Calculated properties

MgCoAl4 (space group Cmcm, #63) by r²SCAN => mass density 3.30 g/cm3, crystal binding energy relative to isolated atoms 3.62 eV per atom, DOS(E_F) 0.392 per eV per atom
Sc2CO (space group R-3m, #166), temperature: 300, bands: hse06, doping: 19 by r²SCAN's bands fitted to HSE06's (with spin-orbit coupling) => HSE06+SOC band gap of the bands used (negative for band overlap) 0.38 eV
Zn3Al5SiSb3Te4 (space group Pm, #6) by HSE => calculated E_gap 1.75 eV
Ca2Pt3O8 (space group C2/m, #12), temperature: 300 by Boltzmann equation in PET-MAD, on a structure that the potential relaxed and DFT didn't => wave-like tunneling fraction of κ_L at 300 K from the Boltzmann transport equation with a machine learning potential 1.06 %, relative contribution of four-phonon processes to the scattering of heat-carrying modes at 300 K, from the Boltzmann transport equation with a machine-learned potential 4.5 %, cutoff MFP giving half of the total lattice thermal conductivity at 300 K by the BTE with a machine-learned force field 58.8 nm, 300 K lattice thermal conductivity (LTC) along a from the Peierls–Boltzmann equation using a machine-learned potential 8.85 W/mK, κ_ph,b (300 K, MLIP + BTE) 17.33 W/mK, lattice contribution to the c-axis thermal conductivity at 300 K from Boltzmann transport theory with a machine learning potential (MLP) 18.37 W/mK
Na3CaB6C6 (space group P312) by r²SCAN => V/N 10.5 Å³/atom
ordered Hf0.5Zr0.5O2 (space group Cmmm, #65), temperature: 300, grain: 20, mass of: Hf, mass: 118.7 by Boltzmann equation in r²SCAN, with Hf's mass set to 118.7 => off-diagonal share of the phonon thermal conductivity at 300 K from r2SCAN Boltzmann transport with one atomic species assigned a different mass 1.64 %, r2SCAN BTE 4ph share of heat-carrying phonon scattering at T = 300 K with mass substitution on one element 5.6 %, κ-weighted median phonon MFP at 300 K with mass substitution on one element (Boltzmann transport, r2SCAN meta-GGA) 35.7 nm, κ_ph,a (300 K, r2SCAN BTE, modified mass for one atomic species) 17.15 W/mK, b-direction κ_ph at 300 K from the Peierls–Boltzmann equation at the r²SCAN level, with one element assigned a different atomic mass 16.74 W/mK, lattice thermal conductivity along the c axis at 300 K (BTE, r2SCAN, one element's mass modified) 27.99 W/mK
CaScAsF2 (space group P63mc, #186) by r²SCAN => enthalpy of formation -2.95 eV per atom
CaSnO3 (space group Cmcm, #63), temperature: 300 by Boltzmann equation in r²SCAN => Tr(κ_L)/3 at 300 K from DFT (r2SCAN) and the Boltzmann transport equation 12.53 W/mK, lattice thermal conductivity along the least conductive direction at 300 K (BTE, r2SCAN) 7.52 W/mK, max-to-min anisotropy ratio of the phonon thermal conductivity at 300 K from r²SCAN BTE calculations 2.49, average frequency-normalised phonon linewidth at 300 K (Boltzmann transport, r2SCAN) 1.50 %, Wigner coherence term as a fraction of the total lattice thermal conductivity at 300 K (r2SCAN, Boltzmann transport) 2.76 % [observed: CaSnO3 (Pnma): thermal conductivity 3.33 W/(m K) (ceramic, 338.6 K, sample density 5.08 g/cm3, water absorption 0.57%, longitudinal heat flow)]
CoZn (space group C2221, #20) by r²SCAN => modulus of rigidity (G) 57 GPa, tensile modulus 151 GPa
BiMgZnSc3S8 (space group R3m) by HSE => calculated minimum direct band gap 2.35 eV, mass density 3.69 g/cm3, energy above the lowest-energy combination of other phases 30 meV per atom
InAs3Te6 (space group Cm, #8) by HSEsol => enthalpy of formation -0.09 eV per atom
Y2Zr3Ru2 (space group C2/c), (111) surface by r²SCAN => E_surf 1.32 J/m^2
Ga3AsS3 (space group Pmm2) by r²SCAN => V/N 22.6 Å³/atom
Ti2Cu3 (space group I4/mmm, #139) by r²SCAN (remark: the magnetic order is undecided) => largest site-resolved magnetic moment 0.48 μB, μ_0M 0.00 T, magnitude of the spin polarisation P at the Fermi energy 0.00 %, ferromagnetic stabilization energy relative to the lowest competing magnetic order -3 meV per magnetic atom
Pb3(AsO4)2 (space group P21/c), temperature: 900, bands: hse06, carriers: electrons, doping: 19 by perturbation theory (r²SCAN) => ε_∞ (AMSET input) 4.4
Mg4VO5 (space group R-3m, #166), (10-17) surface plane by r²SCAN+U => E_surf 1.42 J/m^2